PET-OMat-S (machine-learned potential) predicts that monoclinic Fe8PdPt3 [P2/m] (remark: without LO-TO splitting) has a top zone-centre optical mode of 252 cm^-1.
MACE-MPA-0 (machine-learned potential) gives NbAs2 [C2/m] (started as C2) a heat of formation of -0.55 eV atom⁻¹.
DFT (r2SCAN) predicts that trigonal BeSe7TeZn7 [P3m1] has a calculated direct gap Eg,dir of 1.027 eV.
PET-OMAD-S (machine-learned potential) predicts that trigonal CMo2N3Nb2 [P3m1] (at 6 GPa) has an average volume per atom of 10.2 Å3/atom.
DFT (PBEsol) predicts that orthorhombic Al2CoO8S [Cmmm] (+0.8% biaxial strain in the (001) plane) has a density of states N(E) averaged over approximately EF ± 0.4 eV of 0.251 states/eV per atom, a spin polarization near the Fermi level of -59.09 %, a maximum site-projected spin moment of 0.666 μ_B, an elastic strain energy of 1.249 meV/atom and an average in-plane normal stress (+ tensile, − compressive) of 3.182 GPa.
PET-OMat-S (machine-learned potential) gives orthorhombic CoPd3 [Cmmm] an isotropic shear modulus μ (Hill approximation) of 63.51 GPa, a VRH Young's modulus of 166.7 GPa, a Hill-averaged Poisson ratio of 0.312, a longitudinal sound speed in the polycrystalline material of 4.620 km/s, a shear sound speed (polycrystalline) of 2.414 km/s and a Debye temperature derived from elastic moduli of 330.4 K.
SOGGA gives hexagonal Al2FeZr6 [P-62m] a density of states N(E) averaged over approximately EF ± 0.2 eV of 1.087 states/eV per atom.
DFT (PBEsol) predicts that tetragonal Ag5O4SSb [P4/nmm] (remark: doubtful: two programs disagree under PBEsol) has a heat of formation of -0.43 eV atom⁻¹.
hybrid DFT (HSE06) predicts that orthorhombic ordered Ga0.5Al0.5As [Pmm2] has a calculated direct gap Eg,dir of 1.959 eV.
DFT (r2SCAN) predicts that orthorhombic Al5Ni6Pb [Cmmm] has a density of 7.592 g/cm^3, a mean NN distance of 2.460 angstrom, a length of lattice vector a of 4.079 angstrom, a b of 12.35 angstrom, a c-axis length of 6.029 angstrom and a mean Pb-site bond distance (CN = 8) of 2.652 angstrom.
DFT (r2SCAN) gives rhombohedral Hg7Se6Te [R3m] a heat of formation of -0.23 eV atom⁻¹.
hybrid DFT (HSE06) gives cubic Fe5Hf [F-43m] (-1% biaxial strain in the (001) plane) a density of states N(E) averaged over approximately EF ± 0.2 eV of 0.209 states/eV per atom, a spin polarization near the Fermi level of 33.24 % and a maximum site-projected spin moment of 3.127 μ_B.
DFT (r2SCAN) predicts that NbWCN [P3m1] (at 12 GPa) has a density of states N(E) averaged over approximately EF ± 0.2 eV of 0.425 states/eV per atom.
DFT (PBEsol) gives hexagonal Co2Mg3Y [P6/mmm] a shear sound speed (polycrystalline) of 2.902 km/s and a Debye temperature derived from elastic moduli of 367.6 K.
B1WC predicts that tetragonal AgGeInS4 [I-4] has a calculated band gap of 2.69 eV.
DFT (PBEsol) predicts that rhombohedral BaCdO6Sn2 [R32] (remark: without LO-TO splitting) has a top zone-centre optical mode of 727 cm^-1.